According to r2SCAN meta-GGA, TiFeRhGe [F-43m] has an average Bader volume per Ti atom of 9.2 Å^3, an average Bader volume per Fe atom of 12.4 Å^3, an average Bader volume per Rh atom of 17.3 Å^3 and an average Bader volume per Ge atom of 14.6 Å^3.